PBEsol predicts that BeMg3S2Te2 [R3m, No. 160] has a volume of 24.9 Å³/atom.